Calculated properties

When the etch step *CuI + *I → CuI2(g) (the Cu is an adatom, and takes I from the terrace) on Cu(100) + 3.9 I nm⁻² (terrace) (lateral cell area of 1.01 nm²) is calculated with r2SCAN+rVV10, the QTAIM charge of the reacting I atom in the transition state is -0.35 e. We ran r2SCAN+rVV10 on the etch step *MoI2 + *I → MoI3(g) (the Mo is an adatom, and takes I from the terrace) on Mo(110) + 0.9 I nm⁻² (terrace) (lateral cell area of 1.12 nm²) and found that its QTAIM charge of the reacting I atom in the transition state is -0.47 e.